{"compound": "K2LaPuS4", "space_group": "P2/m", "method": "r2SCAN+rVV10", "spontaneous magnetization [T]": 0.26}
{"compound": "La2Pt4AgGa3", "space_group": "P-4m2", "method": "r²SCAN", "Ag 4d orbital occupancy per atom": 9.8, "mean energy of the filled silver 4d states measured from the Fermi level [eV]": -5.13, "Ga 4s orbital occupancy per atom": 1.2, "mean energy of the filled gallium 4s states measured from the Fermi level [eV]": -6.86, "Ga 4p orbital occupancy per atom": 2.2, "mean energy of the filled gallium 4p states measured from the Fermi level [eV]": -3.39}
{"compound": "La2RhPd3As4", "space_group": "P-4m2", "method": "r²SCAN", "average Bader charge of La [e]": 1.64, "average Bader charge of Rh [e]": -0.45, "average Bader charge of Pd [e]": -0.45, "average Bader charge of As [e]": -0.37}
{"compound": "Pd5Pt4Si4", "space_group": "I4/m", "method": "r²SCAN", "ε1 at 633 nm": -3.0, "Im(ε) at 633 nm": 19}
{"compound": "ZnB3O4(OH)3", "space_group": "P2_1/c", "method": "r2SCAN shifted to the HSE06 gap", "nb(589 nm)": 1.58, "refractive index n at 53° from [100] (λ = 589 nm)": 1.58, "n (λ = 589 nm, E at 21° to c)": 1.61}
{"compound": "Am4Pd3Cu", "space_group": "Pmm2", "method": "r²SCAN", "Am 6d orbital occupancy per atom": 1.8, "mean energy of the filled americium 6d states measured from the Fermi level [eV]": -2.34, "Am 5f orbital occupancy per atom": 6.7, "mean energy of the filled americium 5f states measured from the Fermi level [eV]": -0.54, "Pd 4d orbital occupancy per atom": 9.3, "mean energy of the filled palladium 4d states measured from the Fermi level [eV]": -3.26}
{"compound": "KBa4Sb3O", "space_group": "I4/mcm", "method": "r2SCAN+rVV10", "average Bader volume per K atom [Å³]": 22.9, "average Bader volume per Ba atom [Å³]": 30.3, "average Bader volume per Sb atom [Å³]": 53.4, "average Bader volume per O atom [Å³]": 19.2}
{"compound": "In2CrF8", "space_group": "C2/m", "method": "r2SCAN+U", "hole effective mass at 24° from [101] [m0]": 1.7, "hole effective mass along [010] [m0]": 3.8}